Calculated properties

| Formula | Symmetry | Case | Theory | Remark | Result |
|---|---|---|---|---|---|
| CdZn5S3Se3 | Cm | -1.5% isotropic strain within the (001) plane | PBEsol | - | unit cell dimension a 14.40 Å; lattice parameter b 3.871 Å; lattice parameter c 9.542 Å; calculated density 5.002 g cm⁻³; average nearest-neighbor distance 2.357 Å; minimum first-shell coordination distance d_min of Zn 2.300 Å |
| AuAlCl4 | C2/m | - | LDA | doubtful: it includes the strain energy of another functional's geometry | heat of formation -1.30 eV atom⁻¹ |
| In4Al2P3As3 | P3m1 | - | SevenNet-l3i5 (machine-learned potential) | - | heat of formation -0.31 eV atom⁻¹ |
| LuAlO3 | R32 | - | r2SCAN | doubtful | mh* (harmonic average over directions) 1.620 m_0 |
| HfTiO4 | Pc | - | PET-OMat-S (machine-learned potential) | - | atomic volume 11.0 Å³ per atom |
| In3PAs2 | C2 | C2 ordering, 56% unlike pairs | WC | doubtful: it includes the strain energy of another functional's geometry | energy per atom referenced to the C2-ordered phase with 50% unlike pairs 0.947 meV per atom |
| Sc4GaN5 | R-3m | - | PBE+rVV10L | doubtful: it includes the strain energy of another functional's geometry | heat of formation -1.61 eV atom⁻¹ |
| GeAl2SnO6 | R3 | - | MACE-MPA-0 (machine-learned potential) | - | Hill shear modulus 67.15 GPa; E_Hill 174.6 GPa; elastic stiffness coefficient c11 290.2 GPa; elastic stiffness coefficient c12 146.7 GPa; elastic stiffness coefficient c13 66.39 GPa; elastic stiffness coefficient c33 213.7 GPa |